Calculated properties

ionizing collision of an electron with a free OsO3F molecule producing OsO3 + F⁺ + 2e; r2SCAN-D4//ωB97X-D3(BJ) (remark: not checked against measurements); thermochemical threshold Eth(0 K) 20.62 eV
aqueous equilibrium [CrO2F3]⁻ + HF ⇌ [CrOF4(OH)]⁻; ωB97M-V/SMD//B3LYP-D4 with 12 explicit outer waters plus a DLPNO-CCSD(T) correction found without them (remark: not checked against measurements, and ωB97M-V/SMD's mean absolute error on binding constants is 1.8 log units; a large T1 diagnostic; a relaxation didn't converge; a species often fell apart among outer waters); logarithm of the equilibrium constant (log_10 K) at 25 °C -26.0
aqueous cleavage of the Ga-N bond of [Ga(OH)3-NH2]⁻ (a cluster model of GaN in an alkali) by water, extra explicit H2O: 3, medium: pure water, reaction: hydrolysis; ωB97M-V/SMD//B3LYP-D4 (remark: this method missed its lab check; includes the metal's uptake of water; the metal may hold too few waters); electronic energy ΔE of the prereaction complex referenced to the free reactants -96.6 kJ/mol; transition-state electronic energy for Ga–N bond cleavage relative to separated reactants -79.7 kJ/mol; electronic energy of the post-reactive complex measured from the reactants at infinite separation -92.8 kJ/mol
beta-Ga2O3 (C2/m), C on O's site, on the O site with 4 Ga neighbours at a mean 2.01 Å, net spin 1 μB at charge -1 and 0 μB at charge -2, in a metastable form at charge -1; HISS (remark: the host also self-traps holes; such barriers missed their lab check, and real ones can be far lower); Marcus barrier for hole capture in charge state -2 1.52 eV
amorphous In-Ga-Zn oxide (In:Ga:Zn = 4:1:1), O atom (bonded to 3 In and 1 Ga; 3.79 Å from the defect) at interstitial H (charge +1; as a hydroxyl; nearest metals In at 2.7 Å, In at 2.7 Å, In at 2.8 Å, In at 3.0 Å and In at 3.1 Å); r²SCAN (remark: not checked against measurements; a learned potential made the glass; the structure isn't a minimum in HSE06; includes a lasting rearrangement of the glass; without the cell's charged background, about 0.2 eV higher per unit of positive charge; with the core hole its sign may differ); initial-state contribution to the O 1s binding energy shift from the average over O atoms in the defect-free film 0.41 eV; O 1s BE shift (initial state only, same atom, defective minus pristine) 0.20 eV
methylated amorphous SiO2 with 2.8 Si-CH3/nm² and 1.4 OH/nm² (model of SiOCH), reaction O-H* + Ru(chd)(CO)3 → O-Ru(CO)3(chd·H)* (Ru(chd)(CO)3 = tricarbonyl(1,3-cyclohexadiene)ruthenium), lateral cell area 1.45 nm², under 10 Pa of gas; transition-state theory on rev-vdW-DF2//r2SCAN+rVV10 (remark: this method missed its lab check on sticking probabilities; one patch of a glass that a learned potential made; the slab may have a lower form); Ea(from adsorbed state, 250 °C) in the Arrhenius rate law 1.21 eV; decadic logarithm of the rate coefficient in s⁻¹ for reaction out of the adsorbed state at 250 °C 0.1; log10(k_rev/s⁻¹) at 250 °C 4.5; base-10 logarithm of the per-site forward rate in s⁻¹ at 250 °C, assuming no reverse reaction -9.4
tetragonal Al3Zr (I4/mmm, No. 139), site-exchange disorder, D023 phase, LRO parameter η = 0.00, with 1 fully ordered and 0 fully disordered; GGA-PBEsol (remark: the lattice partly rebuilt itself on relaxing; a cell changed shape, which a film might not allow); electronic density of states at the Fermi energy, N(EF) 0.52 states/(eV atom); per-atom energy increase over the pristine crystal 0.292 eV atom⁻¹
gas-phase reaction SiH(NMe2)3 → SiH(NMe2)2 + NMe2; ωB97M(2)//PBE0-D3(BJ) (remark: not checked against measurements); bond dissociation energy at 298 K (as an enthalpy) 411.7 kJ/mol
amorphous In-Zn oxide (In:Zn = 1:5), Zn atom (neighbours O at 1.88, 1.88 and 1.94 Å; nearest metal Zn at 2.78 Å; 2.52 Å from the defect) at an O vacancy (charge +2; the missing O was bonded to 4 Zn; nearest metals Zn at 2.1 Å, Zn at 2.5 Å, Zn at 2.6 Å, Zn at 2.7 Å and Zn at 3.7 Å); LAK ΔSCF on r2SCAN geometries (remark: not checked against measurements; a learned potential made the glass; includes a lasting rearrangement of the glass; without the cell's charged background, about 0.2 eV higher per unit of positive charge); Zn 2p chemical shift in binding energy, referenced to the average of all Zn sites in the defect-free film 0.89 eV
H atom elimination from InH2(NH2) upon gas-phase electron capture to leave the InH(NH2)⁻ anion; CCSD(T)//ωB97X-D3(BJ) (remark: not checked against measurements; a structure keeps a stray imaginary mode); thermochemical threshold Eth(0 K) 1.50 eV
a-InGaZnO4 model prepared by cooling at 3 K/ps, O atom (bonded to 1 In and 2 Ga at 1.86 to 2.10 Å), quenched structure 7, no defects; LAK on r2SCAN geometries (remark: such values missed their lab check; a learned potential made the glass); C_Q (e²qQ/h) of ¹⁷O 4.48 MHz
bare W(100), one impact of a neutral 15 eV He atom, incident along the normal, on a line that passes 1.63 Å from W at the top and 1.06 Å from W 1.5 Å below the top, slab at 0 K, at the moment of the greatest force on the projectile; r²SCAN (remark: not checked against measurements; one trajectory, not a mean); E_pot relative to the resting slab plus the isolated projectile 13.02 eV